Computed values

## gaseous Cu(nacnac)(OH2), name: aqua(N,N'-dimethyl-2,4-pentanediiminato)copper
ωB97X-D3(BJ) results
shortest Cu-N distance (center to ligand): 1.923 Å
longest Cu-N distance (center to ligand): 1.930 Å
Cu-O distance: 2.153 Å
N-Cu-N angle: 108 degrees
smallest N-Cu-O angle: 124 degrees
largest N-Cu-O angle: 128 degrees